rev-vdW-DF2 run on the reaction CH3CH2OH* → CH3CH2O* + H* on Ru(0001) precovered with 2.5 acac per nm², 1.59 nm² cell, acac: acetylacetonate (remark: this method missed its lab check on clean surfaces' barriers; the barrier may be too high, as the path starts above the reactants' lowest state; the clean surface's cell may differ in width) finished: coverage-induced shift of the transition-state energy from its clean-surface value, both relative to the gas phase = 0.17 eV
rev-vdW-DF2 run on reaction Ir(C2H4)2(acac)* → Ir(C2H4)2* + acac* on Ir(111) precovered with 2.5 acac per nm², 1.61 nm² cell, acac: acetylacetonate (remark: this method missed its lab check on clean surfaces' barriers; the barrier may be far too high, as the path may not begin at the reactant's lowest pose; it binds differently on the clean surface) finished: coverage-induced shift of the transition-state energy from its clean-surface value, both relative to the gas phase = 2.60 eV
RPBE//rev-vdW-DF2 run on the reaction MoH2Cp2* → MoH2(Cp)* + (Cp)* on Mo(110) precovered with 6.8 O per nm², 1.75 nm² cell (remark: the clean surface was searched harder than the layer) finished: coverage-induced shift of the transition-state energy from its clean-surface value, both relative to the gas phase = 0.91 eV
RPBE//rev-vdW-DF2 run on reaction Rh(EtCp)(chd)* → Rh(cyclo[CH2CHCHCHCHCH])(EtCp)* + H* on Rh(111) precovered with 7.6 O per nm², 1.57 nm² cell, chd: 1,3-cyclohexadiene (remark: the layer has a lower arrangement that the search missed; counts from the reactant's rearranged layer; the top may be too high, as its layer is in a higher form than the reactant's; the search may have missed a lower arrangement of the layer; it binds differently on the clean surface) finished: coverage-induced shift of the transition-state energy from its clean-surface value, both relative to the gas phase = -0.65 eV